Calculated properties

We ran HSE06+D3(BJ) on ordered Zr3Se1.5S0.5 (Amm2) and found that its ΔH_mix relative to Zr3Se2 (I4/mmm) and Zr3S2 (I4/mmm) is 10.47 meV atom⁻¹.